{"compound": "FeB-type TiSi", "space_group": "#62", "system": "neutral Ti vacancy (V_Ti), 32-atom cell, Ti-rich", "method": "DFT (PBEsol)", "formation enthalpy [eV]": 3.47}
{"compound": "rhombohedral Hf3Si3N8", "space_group": "#146", "method": "PET-OMAD-S (machine-learned potential)", "enthalpy of formation [eV atom⁻¹]": -1.28}
{"compound": "β-Ge3N4", "space_group": "P63/m", "method": "DFT (PBEsol)", "remark": "doubtful: it includes the strain energy of another functional's geometry", "enthalpy of formation [eV atom⁻¹]": -0.14, "measured": "Ge3N4 (phase not stated): formation enthalpy = -65.3 kJ/mol (298 K)"}
{"compound": "monoclinic In3Se2S", "space_group": "#8", "method": "PBEsol+D3", "V/N [Å3/atom]": 27.4}
{"compound": "trigonal beryllium yttrium niobium silicide (Be2YNbSi2)", "space_group": "#164", "system": "(11-20) slab, 7.5 Å film", "method": "DFT (PBE)", "electronic DOS in a window of about ±0.2 eV centered on the Fermi energy [states/eV per atom]": 0.530}
{"compound": "trigonal Te", "space_group": "P3121", "system": "I substituting for Te, 1 in 27", "method": "PBE+D3", "theoretical gap between the highest occupied and lowest unoccupied levels [eV]": 0.000}
{"compound": "CuSn3O4", "space_group": "Pmm2", "system": "sheet, 3 layers", "method": "r²SCAN+rVV10", "theoretical E_gap [eV]": 0.00}
{"compound": "trigonal SnSSe", "space_group": "#156", "system": "nanosheet, 3 layers", "method": "PBE+D3(BJ)", "remark": "doubtful", "ionisation energy [eV]": 5.90}
{"compound": "monoclinic tungsten titanium molybdenum telluride (WTiMo2Te8)", "space_group": "#8", "system": "neutral Te vacancy (V_Te) (site 3 of 4), 24-atom cell", "method": "optB88-vdW", "electronic DOS in a window of about ±0.4 eV centered on the Fermi energy [states/eV per atom]": 0.561}
{"compound": "Ge3Si5", "space_group": "Pm", "system": "C substituting for Ge (site 2 of 3), 1 in 12", "method": "r2SCAN meta-GGA", "remark": "doubtful", "substitutional energy [eV]": 1.60}
{"compound": "GaAl2As3", "space_group": "P3m1", "method": "HSE06@PBE", "theoretical E_gap [eV]": 1.86}
{"compound": "orthorhombic Ga3BNP3", "space_group": "#38", "method": "MACE-MPA-0 (machine-learned potential)", "enthalpy of formation [eV atom⁻¹]": -0.22}
{"compound": "tetragonal Fe4Co intermetallic", "space_group": "#139", "system": "(001) slab, 14.1 Å film", "method": "DFT-LDA", "electronic DOS in a window of about ±0.2 eV centered on the Fermi energy [states/eV per atom]": 1.192, "spin polarisation in the vicinity of the Fermi level [%]": -28.04, "maximum spin magnetic moment on a single atom [μ_B]": 2.766}
{"compound": "trigonal GeSSe", "space_group": "#156", "system": "nanosheet, 3 layers", "method": "DFT-LDA", "cleavage energy E_cl [J/m2]": 0.20}
{"compound": "orthorhombic Nb2TaCN2(010) surface", "space_group": "#44", "system": "6.6 Å film", "method": "DFT (PBE)", "mean nearest-neighbor separation [angstrom]": 2.143, "slab thickness d between the centres of the outermost atoms [angstrom]": 4.740, "minimum atomic pair distance r_min [angstrom]": 2.033}
{"compound": "tetragonal LaSi2NbO8", "space_group": "#119", "system": "Ga dopant on a Si site (Ga_Si) (site 2 of 2), 1 in 8", "method": "r2SCAN meta-GGA", "a-axis lattice constant [angstrom]": 6.866, "c [angstrom]": 6.095, "average distance from the dopant site to its 4 nearest neighbors [angstrom]": 1.862, "relative change in volume per atom [%]": 0.963}
{"compound": "CsCl-type AlCo(110) surface", "system": "8.0 Å film", "method": "DFT (PBEsol)", "work function [eV]": 4.95}
{"compound": "PtZrS2Se2", "system": "I dopant on a S site (I_S) (next to 1 Pt and 2 Zr) in a sheet, 8.33% I", "method": "DFT (PBE)", "remark": "doubtful", "CBM depth below vacuum [eV]": 5.29}
{"compound": "trigonal WTaS2Se2", "space_group": "#156", "system": "P dopant on a Se site (P_Se) (site 1 of 4), 1 in 12", "method": "DFT-LDA", "remark": "doubtful: the average over energy may be far from the value at the Fermi level itself, and can even change the other way", "electronic DOS in a window of about ±0.4 eV centered on the Fermi energy [states/eV per atom]": 0.363}
{"compound": "tetragonal ordered Ba0.25Ca0.75FCl", "space_group": "#107", "method": "r2SCAN meta-GGA", "theoretical E_gap [eV]": 6.13}
{"compound": "trigonal ordered Mg0.5Zn0.5O(11-20) surface", "space_group": "#156", "system": "9.9 Å film", "method": "PBE0@PBE", "CBM depth below vacuum [eV]": 3.15}
{"compound": "rhombohedral ordered Ga0.5Al0.5P0.5Sb0.5", "space_group": "#160", "method": "DFT (PBE)", "bulk modulus B_0 [GPa]": 61}
{"compound": "GeAsSe", "system": "nanosheet", "method": "vdW-DF-cx", "ionisation energy [eV]": 5.69}
{"compound": "rutile VO2", "space_group": "P42/mnm", "system": "(100) surface, 13.7 Å film", "method": "HSE03", "net magnetization [μB per atom]": 0.33}
{"compound": "trigonal tantalum molybdenum nitride (TaMoN2)", "space_group": "#156", "system": "Nb dopant on a Mo site (Nb_Mo) (site 2 of 2), 1 in 8", "method": "DFT (PBEsol)", "electronic DOS in a window of about ±0.4 eV centered on the Fermi energy [states/eV per atom]": 0.304}
{"compound": "rhombohedral Li2SbNbO6", "space_group": "#146", "system": "neutral Nb vacancy (V_Nb), 40-atom cell", "method": "DFT (PBEsol)", "total spin moment m_s of the cell [μ_B]": 5.001, "maximum spin magnetic moment on a single atom [μ_B]": 0.546}
{"compound": "tetragonal ordered W0.5Mo0.5Si2(110) surface", "space_group": "#123", "system": "9.0 Å film", "method": "DFT (PBE)", "electronic DOS in a window of about ±0.2 eV centered on the Fermi energy [states/eV per atom]": 0.454}
{"compound": "hexagonal Ni2AgIn intermetallic", "space_group": "#187", "method": "DFT (PBEsol)", "a-axis lattice constant [angstrom]": 5.004, "c [angstrom]": 8.753, "ρ [g/cm3]": 8.925, "mean nearest-neighbor separation [angstrom]": 2.556, "average distance between Ag and its 13 nearest neighbours [angstrom]": 2.910}
{"compound": "rhombohedral ordered Sr0.5Ca0.5Br1.5Cl0.5", "space_group": "#160", "method": "HSE06@PBE", "theoretical E_gap [eV]": 5.41}
{"compound": "hexagonal MnBi intermetallic", "space_group": "#194", "system": "(10-10) slab, 7.3 Å film", "method": "r2SCAN meta-GGA", "electronic DOS in a window of about ±0.2 eV centered on the Fermi energy [states/eV per atom]": 0.358, "maximum spin magnetic moment on a single atom [μ_B]": 3.883}
{"compound": "PdNiGeSi", "space_group": "Pmc21", "system": "(010) surface, 5.9 Å film", "method": "DFT (PBEsol)", "mean nearest-neighbor separation [angstrom]": 2.338, "slab thickness d between the centres of the outermost atoms [angstrom]": 4.744, "minimum atomic pair distance r_min [angstrom]": 2.296}
{"compound": "Sb2Se3", "space_group": "Pnma", "method": "PBE+D3(BJ)", "a-axis lattice constant [angstrom]": 11.68, "lattice parameter b [angstrom]": 3.988, "c [angstrom]": 11.32, "measured": "a = 11.68 Å (300 K, on the paper's own axes)"}